r²SCAN gives rhombohedral ordered In0.5Ga1.5O3 (space group No. 148) (R-3 chemical order, 50% hetero-pairs) a formation enthalpy of -1.98 eV per atom.